Task: estimate the r2SCAN+rVV10//rev-vdW-DF2 result for an adlayer of HCOO on Mo(111) (1.2 nm² cell) (remark: the surface itself rearranges; at best metastable in rev-vdW-DF2; a forced packing, past saturation).
Answer: mean formation energy per adsorbate (13.3 per nm², against H2O(g), CH4(g) and H2(g)) 1.56 eV

Task: estimate the r2SCAN-D4//ωB97X-D3(BJ) result for the gas-phase dissociative electron attachment e⁻ + MoO → Mo⁻ + O (remark: not checked against measurements).
Answer: thermochemical threshold energy at 0 K 5.01 eV